Calculated properties

tetragonal Ta$_5$Mn$_4$Ni (P4/mmm)
functional: r2SCAN meta-GGA
lattice constant a: 3.051 Å
lattice constant c: 15.20 Å
density: 13.88 g/cm³
mean distance to the nearest neighbour: 2.633 Å
shortest distance from Ta to its first shell of neighbours: 2.621 Å
longest distance from Ta to its first shell of neighbours: 2.652 Å

monoclinic C$_2$H$_4$N$_2$S$_2$ (P2$_1$/c), at 3 GPa
functional: HSE06+D3(BJ)
remark: doubtful
mean electron mass: 1.69 electron masses

Sr2PdLiAs2 (P-6m2)
functional: DFT-LDA
calculated band gap: 0.00 eV

tetragonal Rb$_2$SnH$_5$F (I4mm), +2.25% uniaxial deformation along [100], cell otherwise fixed
functional: HSE06+BSE
median energy of the optical transitions: 6.218 eV